orthorhombic Hf$_{0.5}$Zr$_{0.5}$O$_2$(100) film on an amorphous Al$_2$O$_3$ substrate, Zr atom (bonded to 6 O at 2.01 to 2.24 Å; 2.4 Å from the defect's centre; 1.5 Å into the orthorhombic Hf0.5Zr0.5O2 from the interface) at an O vacancy (charge +2; at the interface) in a stack
functional: PBEsol ΔSCF on HSE06 geometries
remark: atoms' shifts narrowly missed their lab check; one small model of the interface; the alloy is an ordered stand-in
core-level Zr 3d binding-energy shift (relative to the same atom without the defect): 0.12 eV
initial-state part of the Zr 3d shift (relative to the same atom without the defect): 0.05 eV
final-state (screening) part of the Zr 3d shift (relative to the same atom without the defect): 0.07 eV

isolated TiO$_2$(100) slab of 6 cation planes built from the α-PbO$_2$-like Pbcn phase, top and bottom surfaces each with 1 H$_2$O added per 27 Å², Miller indices of the 4.5 × 5.5 × 4.9 Å cell
functional: one-shot HSE06 on r²SCAN+rVV10 orbitals and geometries
remark: this method missed its lab check; sensitive to the arrangement of H; the k-mesh can miss a band edge
ionisation energy (from the bulk band edge, mean of both faces): 8.09 eV

aluminum (Al) [Fm$\bar{3}$m], random substitution of aluminum by molybdenum, c = 12.0/100 per lattice site, no phonons, direction-averaged
functional: r²SCAN + Kubo-Greenwood on PBEsol geometries
residual resistivity: 99.9 μΩ cm
residual resistivity per defect concentration: 8.3 μΩ cm per % of sites

Si2N2O [Cmc21], interstitial As, in the lowest form on its migration path
functional: DD-r²SCAN
remark: a rival form or path lies close; not checked against measurements
lowest principal value of the elastic dipole (positive if it expands the crystal) (charge +1, Fermi level at the valence band top): -0.1 eV
middle principal value of the elastic dipole (positive if it expands the crystal) (charge +1, Fermi level at the valence band top): 5.4 eV
highest principal value of the elastic dipole (positive if it expands the crystal) (charge +1, Fermi level at the valence band top): 12.6 eV